Compound & System & Theory & Remark & Result \\
\hline
B1-phase AlN with Sr occupying 4.17% and Zr occupying 4.17% of cation sites & σ = 0, single SQS configuration, Al44Sr2Zr2N48 & r2SCAN meta-GGA & the same calculation in HSE06 missed its lab check & calculated bandgap (counting any defect levels) 2.94 eV \\
ZrO2 in the antipolar orthorhombic Pbca structure with a non-compensated O vacancy content of 3.12% (per O site) & in-plane lattice fixed to that of the (111)-oriented polar phase under -2% biaxial strain, own lowest-energy orientation, Zr32O62 supercell & r2SCAN meta-GGA & not checked against measurements & calculated bandgap (counting any defect levels) 1.33 eV \\
antipolar orthorhombic Pbca HfO2 with a europium cation fraction of 6.25% and a compensating oxygen-vacancy concentration of 1.56% of O sites & σ = 0, single SQS configuration, Hf30Eu2O63 & DFT (PBEsol) & not checked against measurements; 4f levels left out & calculated bandgap (counting any defect levels) 3.97 eV \\
layered hexagonal AlN with Si donors on 6.25% of the cation sublattice and compensating metal-site vacancies on 2.08% of it, flat layers imposed & wz (0001) in-plane lattice, ε_∥ = -1%, 1 SQS, Al44Si3N48 & DFT-LDA & the same calculation in HSE06 missed its lab check & calculated bandgap (counting any defect levels) 3.54 eV \\
ZrO2 (polar orthorhombic, No. 29) doped with La and W on 12.5% and 6.25% of the cation sites respectively & no applied stress, one quasirandom Zr26La4W2O64 supercell, single-domain homogeneous reversal, Pbcm-mediated, O crossing from one side of the cation planes to the other & HSE06 on r2SCAN+rVV10 geometries & - & calculated bandgap (at the transition state) 3.59 eV \\
Si-substituted Pca2₁ Hf0.75Zr0.25O2, 3.12% of cation sites & 0 GPa, one Hf23Zr8SiO64 quasirandom supercell, spatially uniform +P to −P switching, tetragonal pathway & HSE06 on r2SCAN+rVV10 geometries & the tetragonal structure is distorted & calculated bandgap (at the transition state) 5.75 eV \\
wurtzite Al0.67Sc0.33N co-doped with Zn (8.33% of cation sites) and Ti (8.33% of cation sites) & σ = 0, single SQS configuration, Al24Sc16Ti4Zn4N48 & HSE06 on r2SCAN+rVV10 geometries & this method missed its lab check & calculated bandgap (counting any defect levels) 2.89 eV \\
B1-phase AlN with B occupying 4.17% and Y occupying 4.17% of cation sites & σ = 0, single SQS configuration, Al44B2Y2N48 & r2SCAN+rVV10 & the same calculation in HSE06 missed its lab check & calculated bandgap (counting any defect levels) 3.87 eV \\
wurtzite ZnO doped with 25% Cd on the cation sites & (0001) film, ε_xx = ε_yy = 0%, single SQS cell (Zn36Cd12O48) & HSE06 on r2SCAN+rVV10 geometries & this method missed its lab check & calculated bandgap (counting any defect levels) 2.00 eV \\
wurtzite AlN co-doped with Be (4.17% of cation sites) and Si (4.17% of cation sites) & zero external stress, single Al44Be2Si2N48 SQS cell, lowest-lying free (unconstrained) switching path found, 48-f.u. cell & HSE06 on r2SCAN+rVV10 geometries & - & calculated bandgap (at the transition state) 4.91 eV \\
barium and niobium co-doped Hf0.5Zr0.5O2, antipolar orthorhombic phase (Pbca), at 6.25% and 12.5% of cation sites, respectively & σ = 0, single SQS configuration, Hf13Zr13Nb4Ba2O64 & r2SCAN+rVV10 & not checked against measurements & calculated bandgap (counting any defect levels) 2.81 eV \\
zinc blende ZnO with S on 2.08% of the anion sites & stress-free, Zn48O47S cell & DFT (PBEsol) & the same calculation in HSE06 missed its lab check & calculated bandgap (counting any defect levels) 0.62 eV \\
ZrO2 (polar orthorhombic, No. 29) doped with Si and Ce on 3.12% and 3.12% of the cation sites respectively & σ = 0, single SQS configuration, Zr30SiCeO64 & HSE06 hybrid DFT & not checked against measurements & calculated bandgap (counting any defect levels) 4.15 eV \\
polar orthorhombic (Pca21) HfO2 with Mg on 6.25% of the cation sites and compensating vacancies on 3.12% of the O sites & clamped to the polar phase's (111) plane at 0% biaxial strain, in its own lowest orientation, one quasi-random Hf30Mg2O62 cell & r2SCAN meta-GGA & not checked against measurements & calculated bandgap (counting any defect levels) 4.37 eV \\
polar orthorhombic (Pca21) HfO2 with Gd on 6.25% of the cation sites and compensating vacancies on 1.56% of the O sites & (111) film under +3% biaxial strain, one quasirandom Hf30Gd2O63 supercell, lowest of the unconstrained polarization-reversal paths found, 32 f.u. reversed & HSE06 on r2SCAN+rVV10 geometries & 4f levels left out & calculated bandgap (at the transition state) 5.16 eV \\
tetragonal (P42/nmc) ZrO2 with Ho on 18.8% of the cation sites and compensating vacancies on 4.69% of the O sites & stress-free, one quasi-random Zr26Ho6O61 cell & HSE06 on r2SCAN+rVV10 geometries & not checked against measurements; nearer to cubic than to tetragonal; 4f levels left out & calculated bandgap (counting any defect levels) 5.41 eV \\